LaIr4B4 [P42/n, tetragonal], P replacing B, 1-in-16 replacement | DFT (r2SCAN) | electronic DOS in a window of about ±0.4 eV centered on the Fermi energy 0.306 states/eV per atom